Simulation summary

Q: What does HSE06//r2SCAN+rVV10 give for the removal of one surface atom as SiBr2(g) on originally adsorbate-free Si(100) with buckled dimer rows in p(2×2) order, with 1.7 Br nm⁻² added by adsorption (lateral cell area of 1.18 nm²) (remark: not checked against measurements; an upper bound)?
A: The removal energy (at the easiest site found, with any ligands taken from the surface) is 5.30 eV.